Task: estimate the HISS result for the (11-20) surface of C40 TiSi2 in P6222 (8.6 Å film) (remark: doubtful: it includes the strain energy of another functional's geometry).
Answer: surface energy 2.05 J/m2

Q: What does DFT (PBEsol) give for Rh<sub>5</sub>Pt<sub>2</sub> (100) in #139 (4.0 Å thin film)?
A: The surface energy is 2.70 J/m2.

Task: estimate the MACE-MPA-0 (machine-learned potential) result for double perovskite La<sub>2</sub>ZnTiO<sub>6</sub> (010) (11.2 Å thin film).
Answer: surface energy 0.88 J/m2

Q: What does HSE12 give for MgGeN<sub>2</sub> (010) in #14 (9.8 Å thin film) (remark: doubtful: it includes the strain energy of another functional's geometry)?
A: The surface energy is 1.57 J/m2.